Simulation summary

Sb4Te4SeS (space group P2/m) by r2SCAN+rVV10 → mean bond length between the Sb site and its 6 nearest neighbours 2.970 Å
tetragonal intermetallic HfTaZn<sub>2</sub> (space group P4/mmm, tetragonal) by r²SCAN → crystal density 12.22 g cm⁻³, average nearest-neighbor distance 2.841 Å, a 4.136 Å, unit-cell parameter c 3.896 Å, mean bond length between the Zn site and its 12 nearest neighbours 2.869 Å
tetragonal CaBaSbF (space group P4/nmm, tetragonal) by BEEF-vdW → formation energy from the elements -2.14 eV/atom
orthorhombic intermetallic Ti<sub>6</sub>HfTa<sub>2</sub>In<sub>3</sub> (space group Cmmm, orthorhombic) by PBEsol+DMFT → long-time d-shell moment in the paramagnet (maximum over sites) 0.196 μB, largest instantaneous d-shell magnetic moment 1.654 μB, effective mass enhancement 1.143